Simulation summary

Task: estimate the r2SCAN, at 300 K with vibrations result for Ti₃Mo₂Si₃C (P6₃/mcm).
Answer: phonon-corrected volume V at 300 K from the r2SCAN meta-GGA 13.65 Å^3/atom